Computed values

Formula	Space group	Method	Result
B2PN	Cm	DFT (LDA)	bulk modulus 239 GPa
ordered Sn₀.₁₂₅Ge₀.₂₅Si₀.₆₂₅	No. 6	MACE-MPA-0 (machine-learned potential)	shear modulus (Hill average) 37.34 GPa; Young's modulus (Hill average) 96.12 GPa; energy of mixing from Sn3Si5 and Ge3Si5 in the Pm structure 11.08 meV/atom